Simulation summary

Crystal  System  Method  Remark  Result
amorphous In-Ga-Zn-O (In:Ga:Zn = 1:1:2)  O atom (bonded to 1 In, 1 Ga and 1 Zn; 3.29 Å from the defect) at interstitial H (charge -1; as a hydroxyl; nearest metals Zn at 2.4 Å, Zn at 2.5 Å, Zn at 2.6 Å, In at 2.8 Å and Zn at 3.1 Å)  LAK on r2SCAN geometries  such values missed their lab check; a learned potential made the glass; it may ionize in a larger cell; metals trap two of the electrons, and in HSE06 such forms are almost never as stable as charge +1  quadrupole coupling C_Q of ¹⁷O 4.63 MHz
Hf0.5Zr0.5O2:Sc (Pca2₁, 6.25% cation-site substitution, 1.56% of O sites vacant for charge balance)  (001) film, ε_xx = ε_yy = +2%, single SQS cell (Hf15Zr15Sc2O63)  r2SCAN+rVV10  not checked against measurements  lattice constant a 5.346 Å; lattice constant b 5.141 Å; lattice constant c 5.016 Å
amorphous In-Ga-Zn-O (In:Ga:Zn = 2:3:1)  O atom (bonded to 1 In and 2 Ga; to 3 Ga without the defect; 2.52 Å from the defect) at interstitial H (charge -1; as H on metal; nearest metals Ga at 1.5 Å, Ga at 1.9 Å, Ga at 3.1 Å, Ga at 3.6 Å and In at 3.8 Å)  LAK on r2SCAN geometries  such values missed their lab check; a learned potential made the glass; usually not the lowest form at this charge; includes a lasting rearrangement of the glass  quadrupole coupling C_Q of ¹⁷O 2.63 MHz
amorphous ZrO2 between TiN(001) electrodes with 5.2 more O per nm²  mean line of the regular O atoms 3 to 5.5 Å from the metal in the amorphous ZrO2 in a stack  PBEsol ΔSCF on r2SCAN geometries  one small model of the interface; the oxide's binding energies are probably too high  core-level O 1s binding energy (from the Fermi level, calibrated to one measured line) 530.13 eV
amorphous In-Ga-Zn-O (In:Ga:Zn = 3:1:1)  In atom (bonded to 5 O; 3.37 Å from the defect) at an O vacancy (charge +2; the missing O was bonded to 2 In and 2 Zn; nearest metals In at 2.0 Å, Zn at 2.3 Å, Zn at 2.3 Å, In at 3.0 Å and Zn at 3.4 Å)  LAK on r2SCAN geometries  such values missed their lab check, which had only other elements; a learned potential made the glass; includes a lasting rearrangement of the glass; the sign means little, as η is near 1  quadrupole coupling C_Q of ¹¹⁵In -136 MHz
amorphous In-Ga-Zn-O (In:Ga:Zn = 2:2:1)  In atom (bonded to 5 O; 2.80 Å from the defect) at interstitial H (charge -1; as a hydroxyl; nearest metals Zn at 2.5 Å, In at 2.7 Å, In at 2.8 Å, Ga at 2.9 Å and Zn at 2.9 Å)  HSE06 on r2SCAN geometries  such values missed their lab check, which had only other elements; a learned potential made the glass; it may ionize in a larger cell; metals trap two of the electrons, and in HSE06 such forms are almost never as stable as charge +1; includes a lasting rearrangement of the glass  quadrupole coupling C_Q of ¹¹⁵In 210 MHz
gaseous InCl2(OH2)  name: aquadichloroindium  binary-encounter-Bethe (BEB) theory on Hartree-Fock orbitals with an ωB97M-V threshold  not checked against measurements  peak total electron-impact ionization cross section 12.2 Å²; electron energy at the peak of the ionization cross section 75 eV
bare TiN(100) surface  reaction [C4H9S]* + RuO4 → [C4H9S]ORuO3* at a full inhibitor layer of butanethiol (bound by BuSH → C4H9S* + ½ H2; 5.6 per nm²), 1.78 nm² surface unit cell, gas-phase pressure of 10 Pa  transition-state theory on r2SCAN+rVV10  not checked against measurements; from a constrained structure, not a true saddle; other bonds change too; the reference layer relaxed to a lower form; the top may be a constrained point on the way into the layer; with estimated vibrations  log10 of the net rate per site in s⁻¹, ignoring competing reactions (150 °C) -7.3; log10 of the net rate per site in s⁻¹, ignoring competing reactions (250 °C) -5.8; log10 of the net rate per site in s⁻¹, ignoring competing reactions (350 °C) -4.7
gas-phase dissociation GeMe(NH2)3 → GeMe(NH2)2 + NH2  -  PBE0-D3(BJ)//ωB97X-D3(BJ)  not checked against measurements  bond dissociation energy at 0 K 3.60 eV
amorphous SiO2 with 4.1 OH per nm²  reaction O-H* + Hf(NMe2)4 → O-Hf(NMe2)3* + HNMe2 (Hf(NMe2)4 = tetrakis(dimethylamido)hafnium) at a full inhibitor layer of CF3COOH (bound by CF3COOH + OH* → C2O2F3* + H2O; 3.4 per nm²), 1.45 nm² cell, gas at 10 Pa  transition-state theory on ωB97M-V//r2SCAN+rVV10  not checked against measurements; from a constrained structure, not a true saddle; one patch of a glass that a learned potential made; the slab has a lower form; with estimated vibrations  log10 of the rate constant of the reaction from the adsorbed state in s⁻¹ (250 °C) 7.3
CO adlayer on the Mo/Si-terminated (110) surface of tetragonal MoSi2  1.25 nm² surface supercell  RPBE//rev-vdW-DF2  not checked against measurements  mean adsorption energy per adsorbate (negative if bound) (0.8 per nm²) -1.62 eV; mean adsorption energy per adsorbate (negative if bound) (2.4 per nm²) -1.63 eV; mean adsorption energy per adsorbate (negative if bound) (5.6 per nm²) -1.66 eV; mean adsorption energy per adsorbate (negative if bound) (6.4 per nm²) -1.46 eV; mean adsorption energy per adsorbate (negative if bound) (8.0 per nm²) -1.12 eV; mean adsorption energy per adsorbate (negative if bound) (11.2 per nm²) -0.66 eV
dissociative ionization channel e⁻ + Ni(O2CH) → O2CH⁺ + Ni + 2e⁻ (gas phase, rearranged cation)  -  PBE0-D3(BJ)//ωB97X-D3(BJ)  not checked against measurements  thermochemical threshold energy at 0 K 11.51 eV
surface reaction CHNH_ads → HCN_ads + H_ads on single-crystal Ir(111)  -  harmonic transition-state theory on rev-vdW-DF2  this method missed its lab check on barriers  log10 of the forward rate constant in s⁻¹ (200 °C) 0.8; log10 of the forward rate constant in s⁻¹ (300 °C) 2.9; log10 of the forward rate constant in s⁻¹ (400 °C) 4.5; log10 of the backward rate constant in s⁻¹ (300 °C, per site at unit coverages) 5.6
the gas-phase dissociation H2NCH2CH2NH2 → NH2CH2CH2NH + H  parent molecule: ethylenediamine  B2GP-PLYP-D3(BJ)//ωB97X-D3(BJ)  not checked against measurements  bond dissociation energy at 0 K 4.12 eV
gas-phase dissociation BH(OEt) → BH + OEt  -  r2SCAN-D4//ωB97X-D3(BJ)  not checked against measurements; a structure keeps a stray imaginary mode  bond dissociation energy at 0 K 5.37 eV
2H-AlN  H in an interstitial position, charge -1, C3v symmetry, local vibrational mode: the 2nd highest of 2  PBEsol at r2SCAN's lattice  -  harmonic wavenumber 1330 cm-1